Simulation summary

formula & functional & remark & result \\
\hline
glassy B$_{15}$Co$_{71}$Hf$_{14}$ & r²SCAN & a learned potential made the glass & c$_{v}$ (harmonic, 500 K) 0.347 J/g·K; c$_{v}$ (harmonic, 600 K) 0.352 J/g·K \\
Si$_{0.9}$Mg$_{0.1}$O$_{1.9}$ glass & r2SCAN+rVV10 & a learned potential made the glass & c$_{v}$ (harmonic, 100 K) 0.265 J/g·K; c$_{v}$ (harmonic, 150 K) 0.419 J/g·K; c$_{v}$ (harmonic, 200 K) 0.548 J/g·K; c$_{v}$ (harmonic, 250 K) 0.656 J/g·K; c$_{v}$ (harmonic, 300 K) 0.747 J/g·K; c$_{v}$ (harmonic, 400 K) 0.885 J/g·K \\
Sn$_{0.29}$In$_{0.28}$Zr$_{0.25}$Ga$_{0.18}$O$_{1.77}$ glass & r2SCAN+rVV10 & a learned potential made the glass & c$_{v}$ (harmonic, 100 K) 0.169 J/g·K; c$_{v}$ (harmonic, 150 K) 0.254 J/g·K; c$_{v}$ (harmonic, 200 K) 0.320 J/g·K; c$_{v}$ (harmonic, 250 K) 0.369 J/g·K; c$_{v}$ (harmonic, 300 K) 0.405 J/g·K; c$_{v}$ (harmonic, 400 K) 0.450 J/g·K \\
As$_{50}$Se$_{8}$Te$_{42}$ glass & r2SCAN+rVV10 & a learned potential made the glass & c$_{v}$ (harmonic, 500 K) 0.252 J/g·K; c$_{v}$ (harmonic, 600 K) 0.253 J/g·K \\
glassy Al$_{0.9}$La$_{0.1}$ & r²SCAN & a learned potential made the glass & c$_{v}$ (harmonic, 500 K) 0.630 J/g·K; c$_{v}$ (harmonic, 600 K) 0.637 J/g·K \\
BSiZrO$_{x}$N$_{y}$ glass (B:Si:Zr = 45:32:23, O:N = 80:20) & r2SCAN+rVV10 & a learned potential made the glass & c$_{v}$ (harmonic, 500 K) 0.838 J/g·K; c$_{v}$ (harmonic, 600 K) 0.896 J/g·K \\
Ta$_{0.64}$Al$_{0.19}$Hf$_{0.17}$O$_{2.225}$ glass & r2SCAN+rVV10 & a learned potential made the glass & c$_{v}$ (harmonic, 500 K) 0.376 J/g·K; c$_{v}$ (harmonic, 600 K) 0.390 J/g·K \\
Sn$_{0.43}$Ge$_{0.29}$In$_{0.28}$O$_{1.86}$ glass & r2SCAN+rVV10 & a learned potential made the glass & c$_{v}$ (harmonic, 500 K) 0.471 J/g·K; c$_{v}$ (harmonic, 600 K) 0.488 J/g·K \\
Al$_{0.61}$Zr$_{0.31}$Hf$_{0.08}$O$_{1.695}$ glass & r2SCAN+rVV10 & a learned potential made the glass & c$_{v}$ (harmonic, 500 K) 0.667 J/g·K; c$_{v}$ (harmonic, 600 K) 0.697 J/g·K \\
AlZrO$_{x}$N$_{y}$ glass (Al:Zr = 79:21, O:N = 75:25) & r2SCAN+rVV10 & a learned potential made the glass & c$_{v}$ (harmonic, 100 K) 0.191 J/g·K; c$_{v}$ (harmonic, 150 K) 0.334 J/g·K; c$_{v}$ (harmonic, 200 K) 0.460 J/g·K; c$_{v}$ (harmonic, 250 K) 0.562 J/g·K; c$_{v}$ (harmonic, 300 K) 0.642 J/g·K; c$_{v}$ (harmonic, 400 K) 0.750 J/g·K \\
Zn$_{0.65}$In$_{0.25}$Sn$_{0.1}$O$_{1.23}$ glass & r2SCAN+rVV10 & a learned potential made the glass & c$_{v}$ (harmonic, 100 K) 0.202 J/g·K; c$_{v}$ (harmonic, 150 K) 0.288 J/g·K; c$_{v}$ (harmonic, 200 K) 0.353 J/g·K; c$_{v}$ (harmonic, 250 K) 0.400 J/g·K; c$_{v}$ (harmonic, 300 K) 0.433 J/g·K; c$_{v}$ (harmonic, 400 K) 0.473 J/g·K \\
glassy B$_{20}$Co$_{10}$Fe$_{57}$Hf$_{13}$ & r²SCAN & a learned potential made the glass & c$_{v}$ (harmonic, 500 K) 0.374 J/g·K; c$_{v}$ (harmonic, 600 K) 0.380 J/g·K \\
Si$_{0.5}$Mg$_{0.27}$Y$_{0.23}$O$_{1.615}$ glass & r2SCAN+rVV10 & a learned potential made the glass & c$_{v}$ (harmonic, 100 K) 0.239 J/g·K; c$_{v}$ (harmonic, 150 K) 0.379 J/g·K; c$_{v}$ (harmonic, 200 K) 0.492 J/g·K; c$_{v}$ (harmonic, 250 K) 0.581 J/g·K; c$_{v}$ (harmonic, 300 K) 0.651 J/g·K; c$_{v}$ (harmonic, 400 K) 0.751 J/g·K \\
S$_{0.4}$Ge$_{0.3}$Se$_{0.2}$P$_{0.1}$ glass & r2SCAN+rVV10 & a learned potential made the glass & c$_{v}$ (harmonic, 500 K) 0.447 J/g·K; c$_{v}$ (harmonic, 600 K) 0.453 J/g·K \\
Al$_{0.4}$Si$_{0.3}$Mg$_{0.23}$P$_{0.07}$O$_{1.605}$ glass & r2SCAN+rVV10 & a learned potential made the glass & c$_{v}$ (harmonic, 500 K) 1.01 J/g·K; c$_{v}$ (harmonic, 600 K) 1.06 J/g·K \\
Sn$_{0.8}$Si$_{0.12}$Al$_{0.08}$O$_{1.96}$ glass & r2SCAN+rVV10 & a learned potential made the glass & c$_{v}$ (harmonic, 100 K) 0.160 J/g·K; c$_{v}$ (harmonic, 150 K) 0.245 J/g·K; c$_{v}$ (harmonic, 200 K) 0.313 J/g·K; c$_{v}$ (harmonic, 250 K) 0.365 J/g·K; c$_{v}$ (harmonic, 300 K) 0.405 J/g·K; c$_{v}$ (harmonic, 400 K) 0.458 J/g·K \\